PBEsol predicts that Fr<sub>2</sub>Li<sub>3</sub>IBr<sub>4</sub> in Cm has a formation energy per atom of -1.68 eV per atom.

vdW-DF2 predicts that Sc<sub>4</sub>C<sub>2</sub>SbTe in P-6m2 has a formation energy per atom of -0.83 eV per atom.

MS2 predicts that Laves phase CsBi2 in Fd-3m (remark: doubtful: it includes the strain energy of another functional's geometry) has a formation energy per atom of -0.30 eV per atom.

AM05 predicts that ZrCu<sub>3</sub> in P6<sub>3</sub>/mmc has a formation energy per atom of -0.05 eV per atom.